HISS gives the (101) surface of Y5Sc4Rh4 (I4/m) (11.8 Å film) a work function of 3.07 eV. PBEsol predicts that gold-site copper in PdAuSn (I4mm, no. 107) (1-in-9 replacement) has a substitution energy of 0.18 eV. r²SCAN+rVV10 predicts that Ni12ZnSb3 (P4/mmm) has a density of states within about 0.4 eV of the Fermi level of 0.717 states/eV per atom. PBEsol predicts that WIr3(111) (Pm-3m, no. 221) (8.9 Å thick layer) has a density of states within about 0.2 eV of the Fermi level of 0.652 states/eV per atom. r²SCAN+rVV10 predicts that a 2D sheet of MnSnSe4 (P2/m, no. 10) (2-layer-thick film) has a cleavage energy of 0.31 J/m². HISS predicts that the (001) facet of UB12 (uranium dodecaboride) (Fm-3m, no. 225) (7.4 Å thick layer) has a theoretical band gap of 0.00 eV. Measurements on bulk UB12 (cubic UB12 type, Fm-3m) find a band gap of 0 eV (a metal, no gap). PBEsol gives niobium-site silicon in NbO (niobium(II) oxide) (Pm-3m, no. 221) (1-in-12 replacement) (remark: doubtful) a substitution energy of 2.42 eV. PBEsol predicts that the (001) surface of CaZnSn (Pnma) (4.0 Å film) has a surface energy of 0.83 J/m². HSE06+BSE gives CaMgMo2O8 (P422, no. 89) a binding energy of the lowest direct exciton of 1.381 eV and a refractive index at 589 nm with excitons of 2.149. SevenNet-l3i5 (machine-learned potential) predicts that In6Al2PtO8 (Fm-3m, no. 225) has an energy of formation of -1.75 eV per atom. MGGAC gives a neutral Ge vacancy in BaMg4Ge2Si (P4/mmm) (32-atom cell) a density of states within about 0.4 eV of the Fermi level of 0.085 states/eV per atom. r2SCAN predicts that a neutral selenium vacancy (next to 2 Ba and 4 Ca) in Ba3CaSe4 (P4/mmm, no. 123) (32-atom simulation cell) has a mean outward shift of the defect site's first shell of neighbours of 0.038 Å and a largest shift of a host atom of 0.181 Å.